Calculations on Zn_Hf near the a-HfO2/a-InGa3Zn2O8 interface (0.1 Å into the amorphous InGa3Zn2O8 from interface 1, at a site bonded to 6 O) with hybrid DFT (HSE06) (remark: one site in one model; a metastable level; includes a wider rearrangement of the stack; not converged with the cell's size; this method missed its lab check) yield a (0/-1) charge transition level above the a-InGa3Zn2O8 VBM of 1.79 eV, an Ec − E(0/-1), amorphous InGa3Zn2O8 of 1.08 eV, a (0/-1) charge transition level above the a-HfO2 VBM of 1.23 eV and an Ec − E(0/-1), amorphous HfO2 of 4.33 eV.
Calculations on O vacancy with added N near the amorphous Al2O3/amorphous InGa3Zn2O8 interface (0.8 Å into the amorphous InGa3Zn2O8 from interface 2) with hybrid DFT (HSE06) (remark: one site in one model; the glass itself may hold the carrier; the passivant doesn't stay bonded at the defect; includes a wider rearrangement of the stack; an unsure charge correction; this method missed its lab check) yield a (+4/+1) charge transition level above the a-InGa3Zn2O8 VBM of 1.97 eV.